DFT results

## Cs$_2$Li$_2$SrBr$_6$ in C2/m
r²SCAN+rVV10 results
nearest neighbours (Li–Br): 2.38 Å
nearest neighbours (Sr–Br): 3.00 Å
nearest neighbours (Cs–Br): 3.62 Å